First-principles data

amorphous SiO₂ surface with an OH density of 4.1 nm⁻², reaction O-H* + CCTBA → O-Co2(CO)6(C6H10·H)* (CCTBA = dicobalt hexacarbonyl tert-butylacetylene) at a full inhibitor layer of (dimethylamino)trimethylsilane (bound by SiMe3(NMe2) + H* → SiC3H9* + C2H7N; 2.8 per nm²), 1.45 nm² cell, gas at 10 Pa by transition-state theory on rev-vdW-DF2//r²SCAN+rVV10 (remark: not checked against measurements; a structure isn't fully relaxed; from a constrained structure, not a true saddle; one patch of a glass that a learned potential made; other bonds change too; the final products' energy is unknown; the slab has a lower form; with estimated vibrations) => log10 of the net turnover frequency in s⁻¹ at 150 °C, neglecting competing reactions -49.8, log10 of the net turnover frequency in s⁻¹ at 250 °C, neglecting competing reactions -40.9, log10 of the net turnover frequency in s⁻¹ at 350 °C, neglecting competing reactions -34.9
amorphous HfO₂ surface with an OH density of 6.7 nm⁻², reaction Hf(NMe2)4 → HfC8H24N4(H)* (in which the surface's O-H bond parts, with what it took from the surface in brackets; Hf(NMe2)4 = tetrakis(dimethylamido)hafnium) at a full inhibitor layer of dichlorodimethylsilane (bound by SiMe2Cl2 + H* → SiC2H6Cl* + HCl; 3.3 per nm²), less one molecule per cell,, 1.19 nm² cell by HSE06-D3(BJ)//r²SCAN+rVV10 (remark: not checked against measurements; a product has no bond to the surface, and might desorb; one patch of a glass that a learned potential made) => reaction energy with the products still adsorbed, referenced to the separated reactants -0.61 eV
bare W(110), reaction [C3H4F3S]* + Hf(NMe2)4 → NMe2* + [C3H4F3S]Hf(NMe2)3 (Hf(NMe2)4 = tetrakis(dimethylamido)hafnium) at a full inhibitor layer of CF3C2H4SH (bound by CF3C2H4SH → C3H4SF3* + ½ H2; 6.1 per nm²), less one molecule per cell,, 1.48 nm² cell by rev-vdW-DF2//r²SCAN+rVV10 (remark: not checked against measurements; an inhibitor lifts off the surface, over an unknown barrier; from a constrained structure, not a true saddle; the reference layer relaxed to a lower form) => energy of the transition state with respect to the separated reactants 6.83 eV, activation barrier from the adsorbed state 7.33 eV
TiN(100) (clean surface), MoCl5 adsorbed on a full inhibitor layer of acetone (bound by acetone → C3H5O* + ½ H2; 3.4 per nm²), 1.78 nm² cell, gas at 10 Pa by transition-state theory on rev-vdW-DF2//r²SCAN+rVV10 (remark: not checked against measurements; with estimated vibrations) => log10 of the fractional coverage of physisorbed or chemisorbed intact molecules in equilibrium with the gas at 400 °C, not counting reactions -0.4
bare (0001) face of ruthenium, reaction Ni(dmap)2 → Ni(dmap)* + dmap* (Ni(dmap)2 = bis(1-dimethylamino-2-propoxo)nickel), 1.57 nm² cell by rev-vdW-DF2//r²SCAN+rVV10 (remark: r2SCAN+rVV10 missed its lab check on barriers; the saddle may be that of another motion) => energy of the transition state with respect to the separated reactants -2.75 eV
bare (111) face of copper, reaction [C7H7N]H* + Ru(EtCp)2 → [C7H7N]Ru(EtCp)* + EtCpH (Ru(EtCp)2 = bis(ethylcyclopentadienyl)ruthenium) at a full inhibitor layer of p-toluidine (bound by toluidine → C7H8N* + ½ H2; 4.0 per nm²), less one molecule per cell,, 1.48 nm² cell by optB88-vdW//r²SCAN+rVV10 (remark: not checked against measurements; a lower path may exist; a spectator ligand has slipped on or left its metal) => energy of the transition state with respect to the separated reactants 1.34 eV, activation barrier from the adsorbed state 2.36 eV
amorphous WO₃ surface bearing 4.1 OH groups per square nanometer, a model of the native oxide on W metal, reaction O-H* + MoCl5 → O-MoCl4* + HCl at a full inhibitor layer of ethanol (bound by EtOH + OH* → C2H5O* + H2O; 3.4 per nm²), less one molecule per cell,, 1.46 nm² cell by rev-vdW-DF2//r²SCAN+rVV10 (remark: not checked against measurements; one patch of a glass that a learned potential made) => ΔE, separated reactants → separated products 0.77 eV
(0001)-oriented β-Si₃N₄ surface functionalized with chlorine at 6.0 atoms/nm² and NH at 6.0 groups/nm², tetrakis(dimethylamido)hafnium adsorbed, 1.50 nm² cell, gas at 10 Pa by transition-state theory on HSE06-D3(BJ)//r²SCAN+rVV10 (remark: not checked against measurements) => log10 of the fractional coverage of physisorbed or chemisorbed intact molecules in equilibrium with the gas at 250 °C, not counting reactions -9.5
amorphous MoO₃ slab with a surface OH density of 4.1 per nm², modeling the native oxide on molybdenum, dimethylbis(methylcyclopentadienyl)hafnium adsorbed, 1.46 nm² cell by HSE06-D3(BJ)//r²SCAN+rVV10 (remark: not checked against measurements; one patch of a glass that a learned potential made) => adsorption energy of the intact molecule, negative when bound -0.94 eV